Within r2SCAN meta-GGA, ottemannite Sn2S3 (Pnma) is found to have a harmonic average of the effective mass of holes over crystal directions of 0.797 m_e. Within PBE+D3(BJ), HfZrCl8 (P2, monoclinic) (remark: doubtful) is found to have a harmonic average of the effective mass of holes over crystal directions of 2.027 m_e. HfZrSi2O8 (I-4m2, tetragonal) ([110], [001] shear strain component = +4.5%) was studied in DFT (PBE) (remark: doubtful), where its harmonic average of the effective mass of holes over crystal directions equals 2.306 m_e. Within DFT (PBE), InGaAl2O6 (R3, rhombohedral) ((0001) biaxial strain, ε∥ = +2%, ε⊥ = 0) (remark: doubtful) is found to have a harmonic average of the effective mass of holes over crystal directions of 3.247 m_e. MgSnGe2N4 (Cm, monoclinic) (at 5 gigapascals) was studied in DFT-LDA (remark: doubtful), where its harmonic average of the effective mass of holes over crystal directions equals 0.777 m_e. Within PBE+D3(BJ), GaBO2Te (Cc) is found to have a harmonic average of the effective mass of holes over crystal directions of 0.416 m_e. Within DFT-LDA, high quartz (SiO2) ((0001) plane strained biaxially by -1.2%) (remark: doubtful) is found to have a harmonic average of the effective mass of holes over crystal directions of 2.140 m_e. Within GLLB-SC, InGa2P3 (I-4m2, tetragonal) ([100], [001] shear strain component = +6.75%) is found to have a harmonic average of the effective mass of holes over crystal directions of 0.258 m_e.